DFT results

an As vacancy near the interface of HfO2 on In-terminated InAs(001), 8.1 Å into the InAs from interface 1, the upper cation-terminated (001) face of InAs against HfO2, at a site bonded to 4 In by DFT-HSE06 (remark: one site in one model; this method missed its lab check) => isotropic In-115 hyperfine coupling constant of the atom with the largest spin density, charge state +2 1632.8 MHz
C_O with added H near the a-Al$_2$O$_3$/a-InGaZnO$_4$ interface, 3.5 Å into the amorphous InGaZnO4 from interface 2 by DFT-HSE06 (remark: one site in one model; this method missed its lab check) => isotropic In-115 hyperfine coupling constant of the atom with the largest spin density, charge state +4 3100.6 MHz
In on P's site near the interface of Al2O3 on In-terminated InP(001), 7.8 Å into the InP from interface 2, the lower cation-terminated (001) face of InP against Al2O3, at a site bonded to 4 In by DFT-HSE06 (remark: one site in one model; this method missed its lab check) => isotropic In-115 hyperfine coupling constant of the atom with the largest spin density, charge state 0 -133.4 MHz